Simulation summary

Compound, Symmetry, Theory, WGP extinction ratio at λ = 248 nm [dB], TM transmittance of the wire grid at 248 nm [%]
Sb4Te2Se, No. 166, "Meep, on r2SCAN+rVV10", 14.8, 44
Sr2Bi2O2Te3, No. 12, "Meep, on r2SCAN with the gap of HSE06", 16.3, 40